DFT results

Q: What does PBEsol give for HfSn$_2$PtS$_8$ [C2/m] ((100) biaxial strain, ε = -1.5%) (remark: without LO-TO splitting)?
A: The top zone-centre optical mode is 333 1/cm.

Task: estimate the HSEsol result for CdSnSe$_2$ [P4/mmm] (remark: without LO-TO splitting).
Answer: top zone-centre optical mode 126 1/cm